Calculated properties

Compound; System; Method; Remark; Δ(E_vac − E_VBM) relative to the bare film (bulk VBM, mean of the two faces) [eV]
unsupported (-101) nanosheet comprising 8 cationic layers of m-HfO2 (P21/c); each face with 3 O exchanged for NH per 35 Å²; one-shot HSE06 on r²SCAN+rVV10 orbitals and geometries; "not checked against measurements; sensitive to the arrangement of H"; -1.61